DFT results

Mn2Mg3N4 (Pmmn) / HSE06 (remark: the magnetic order is undecided) / max. atomic moment 3.03 μ_B / saturation magnetization 0.00 T / ferromagnetic stabilization energy relative to the lowest competing magnetic order -35 meV per magnetic atom
Pd2CoZr (P63/mcm) / r²SCAN (remark: the magnetic order is undecided) / max. atomic moment 1.17 μ_B / saturation magnetization 0.13 T / magnitude of the spin polarization at the Fermi level 60 % / ferromagnetic stabilization energy relative to the lowest competing magnetic order 2 meV per magnetic atom